Computed values

A surface Co atom (bonded to 9 Co, and to P of the adsorbate; 0.1 Å above the adsorbate-free surface's top heavy atom) beside intact adsorbed PH3 on adsorbate-free Co(0001) (1.19 nm⁻² coverage) was studied in RPBE ΔSCF on r²SCAN+rVV10 geometries (remark: its lab check passed, but had no case like this; at best metastable, as a reacted form is lower; about the mean of a spin-split line), where its E_B(Co 2p3/2) − E_B(substrate Co 2p3/2) equals -0.02 eV. A Li_Zn-V_Se pair in SeZn (charge +1, atom: Zn with 3 Se at 2.37 to 2.38 Å, 3.1 Å from the defect) was studied in PBEsol ΔSCF on r²SCAN geometries (remark: such values missed their lab check, which had only other elements), where its Zn 2p core-level shift relative to the perfect crystal equals 0.87 eV. Within r²SCAN + T-matrix and Boltzmann transport, La_Al in AlSb (q = 0, La displaced into an interstitial–vacancy-like geometry, n_def = 1 × 10²⁰ cm⁻³) (remark: this method missed its lab check; rough, as an atom is too loosely held to be harmonic) is found to have an avg. phonon-defect scattering rate (ΔM only, f = 0.5 THz) of 0.063 ns⁻¹, an avg. phonon-defect scattering rate (ΔM only, f = 1 THz) of 1.9 ns⁻¹, an avg. phonon-defect scattering rate (ΔM only, f = 1.5 THz) of 44 ns⁻¹, an avg. phonon-defect scattering rate (ΔM only, f = 2 THz) of 39 ns⁻¹ and an avg. phonon-defect scattering rate (ΔM only, f = 3 THz) of 20 ns⁻¹. Within DFT (r2SCAN), an In atom (with a share of the trapped electrons; neighbours O at 2.09, 2.23, 2.28 and 2.32 Å; nearest metal Zn at 3.12 Å; 2.8 Å from the defect) at interstitial H (charge -1; as a hydroxyl; nearest metals In at 2.4 Å, In at 2.6 Å, Zn at 2.7 Å, Zn at 2.7 Å and In at 2.8 Å) in a-InZnO (In:Zn = 2:1) (remark: not checked against measurements; a learned potential made the glass; it may ionize in a larger cell; metals trap two of the electrons, and in HSE06 such forms are almost never as stable as charge +1; without the cell's charged background, about 0.2 eV higher per unit of positive charge; with the core hole its sign may differ) is found to have an In 1s XPS binding energy shift (initial-state approximation) referenced to the mean of all In sites in the defect-free film of 0.29 eV and a ΔE_B(In 1s, initial state) with respect to the same site in the defect-free cell of 0.12 eV. the gas-phase dissociative electron attachment e⁻ + YH(tBu)2 → Y(tBu)2 + H⁻ was studied in r²SCAN-D4//ωB97X-D3(BJ) (remark: not checked against measurements), where its thermochemical threshold at 0 K equals 2.26 eV. Within r²SCAN+rVV10//rev-vdW-DF2, the reaction SiCl2OCH3* → CH3O* + SiCl2* on Si-terminated ZrSi2(021) (axes c < a < b) (remark: the same calculation in rev-vdW-DF2 missed its lab check) is found to have an E_TS − E_IS, with the adsorbed reactant as initial state of 1.21 eV. the gas-phase ion-pair formation e⁻ + Mo(NtBu)2(NMe2)2 → Mo(NtBu)2(NMe2)⁻ + NMe2⁺ (rearranged) + e⁻ was studied in B2GP-PLYP-D3(BJ)//ωB97X-D3(BJ) (remark: not checked against measurements), where its thermochemical threshold at 0 K equals 8.14 eV. Within HSE06 on r²SCAN geometries, an In atom (neighbours O at 2.05, 2.12, 2.16, 2.18 and 2.20 Å; nearest metal In at 3.17 Å; 2.13 Å from the defect) at an O vacancy (charge +2; the missing O was bonded to 4 In; nearest metals In at 2.1 Å, In at 2.1 Å, In at 2.6 Å, In at 3.0 Å and In at 3.5 Å) in amorphous In2O3 (remark: such values missed their lab check, which had only other elements; a learned potential made the glass) is found to have a ¹¹⁵In NMR quadrupolar coupling parameter C_Q of 221 MHz and an electric-field-gradient (EFG) asymmetry η of 0.82.